Calculated properties

[HSE06+D3] ordered BTe0.5Se0.5S in P-1, #2 (remark: doubtful: the cell and its end members may not have kept one structure): E_mix (ref. BSeS and BTeS, both P-1) = -0.969 meV/atom